First-principles data

crystal & system & functional & remark & result \\
\hline
dissociation of adsorbed H2 into 2 adsorbed H on Si-terminated tetragonal WSi2(112) precovered with O at 12.1 atoms/nm² & surface cell area 1.24 nm² & RPBE//rev-vdW-DF2 & the surface itself rearranges; the layer rearranges into a higher form than its reference, and a lower one may exist; the barrier may be too high, as the path starts above the reactants' lowest state; may include a further rebuilding of the surface; the products may have a lower form, or attract & reverse barrier height, Eb,rev, from products at infinite separation on the surface 0.96 eV \\
the reaction Si2H6* → 2 SiH3* on Ni-terminated δ-Ni2Si(100) (axes b < a < c) precovered with 2.9 CH2CHCH2 per nm² & 1.05 nm² cell & RPBE//rev-vdW-DF2 & the layer rearranges into a higher form than its reference, and a lower one may exist; only an estimate, as no saddle converged & reverse barrier height, Eb,rev, from products at infinite separation on the surface 1.13 eV; TS energy vs. gas-phase reactant 0.29 eV \\
dissociation of adsorbed HCOOH into adsorbed CHOH and O on PF3-precovered Ru(0001) (2.9 PF3 per nm²) & surface cell area 1.02 nm² & r2SCAN+rVV10//rev-vdW-DF2 & the same calculation in rev-vdW-DF2 missed its lab check on clean surfaces' barriers; an adsorbed state may be short-lived & reverse barrier height, Eb,rev, from products at infinite separation on the surface 1.34 eV \\
Si2H6* dissociation to 2 SiH3* on the Mo(321) surface covered with 3.0 (CH3)3CN per nm² & surface cell area 1.67 nm² & r2SCAN+rVV10//rev-vdW-DF2 & the same calculation in rev-vdW-DF2 missed its lab check on clean surfaces' barriers; the layer has a lower arrangement that the search missed; the layer rearranges into a higher form than its reference, and a lower one may exist; the search may have missed a lower arrangement of the layer; the path may rise further; only an estimate, as no saddle converged; further bonds break past the saddle & reverse barrier height, Eb,rev, from products at infinite separation on the surface 3.56 eV; TS energy vs. gas-phase reactant -2.33 eV \\